tetragonal BaAuIn$_2$Si in I4mm, No. 107, neutral silicon vacancy, 25-atom simulation cell, with respect to the elemental phases by SOGGA (remark: doubtful: it includes the strain energy of another functional's geometry) -> E$_{form}$ 1.37 eV
In6NPAs4 in Pm, neutral As interstitial, 24-atom cell, from the pure elements by HSE06 (remark: doubtful: it includes the strain energy of another functional's geometry) -> E$_{form}$ 1.19 eV
NaTl2MnCl6 in I4/m, neutral Cl vacancy (next to 1 Mn), 30-atom cell, from the pure elements by HSE06 (remark: doubtful: it includes the strain energy of another functional's geometry) -> E$_{form}$ 0.52 eV
CaH$_2$O$_2$-II, neutral oxygen vacancy (4-fold site), 40-atom simulation cell, with respect to the elemental phases by LDA (remark: doubtful: it includes the strain energy of another functional's geometry) -> E$_{form}$ 4.57 eV
tetragonal BaLaMn$_2$S$_5$ in P4/mmm, No. 123, neutral lanthanum vacancy, 36-atom simulation cell, with respect to the elemental phases by r2SCAN (remark: not the ground state) -> E$_{form}$ 8.50 eV
TaRuSi in P21/m, neutral Ta vacancy (next to 7 Ru and 5 Si), 36-atom cell, from the pure elements by PET-MAD-S 1.6 (machine-learned potential) -> E$_{form}$ 3.12 eV
hexagonal Ti$_6$IrGe$_2$ in P$\bar{6}$2m, No. 189, neutral titanium vacancy (14-fold site), 27-atom simulation cell, with respect to the elemental phases by r2SCAN -> E$_{form}$ 2.49 eV
tetragonal Pt$_8$In$_2$P in P4/mmm, No. 123, neutral indium-on-platinum antisite (site 3 of 3), 33-atom simulation cell, with respect to the elemental phases by PBEsol -> E$_{form}$ 0.66 eV
HfZr$_2$S$_3$Se$_3$, neutral sulfur vacancy (next to 1 Hf and 2 Zr) in a sheet, 27-atom simulation cell, with respect to the elemental phases by r2SCAN (remark: doubtful) -> E$_{form}$ 3.78 eV
rhombohedral CdIn$_2$GeO$_6$ in R3, No. 146, neutral indium vacancy (site 1 of 2), 40-atom simulation cell, with respect to the elemental phases by SOGGA (remark: doubtful: it includes the strain energy of another functional's geometry) -> E$_{form}$ 8.20 eV
tetragonal NiSiP$_2$ in P$\bar{4}$m2, No. 115, neutral silicon vacancy, 32-atom simulation cell, with respect to the elemental phases by PET-OMat-S (machine-learned potential) -> E$_{form}$ 2.55 eV
monoclinic Y$_3$Sc$_5$N$_8$ in C2/m, No. 12, neutral scandium self-interstitial, 32-atom simulation cell, with respect to the elemental phases by r2SCAN (remark: doubtful) -> E$_{form}$ 5.59 eV
RhCu in I41/amd, neutral Rh-on-Cu antisite, 32-atom cell, Cu-rich by PBEsol -> E$_{form}$ -0.25 eV
trigonal Au$_6$CuInSn$_8$ in P$\bar{3}$m1, No. 164, neutral copper self-interstitial, 48-atom simulation cell, with respect to the elemental phases by HSE06 (remark: doubtful: it includes the strain energy of another functional's geometry) -> E$_{form}$ 0.01 eV
MgSc2Sn in P4/mmm, neutral Sc-on-Sn antisite, 32-atom cell, from the pure elements by r2SCAN -> E$_{form}$ 2.59 eV
monoclinic In$_6$As$_5$Sb in C2, No. 5, neutral antimony-on-indium antisite (site 2 of 3), 36-atom simulation cell, with respect to the elemental phases by r2SCAN+rVV10 (remark: doubtful) -> E$_{form}$ 1.90 eV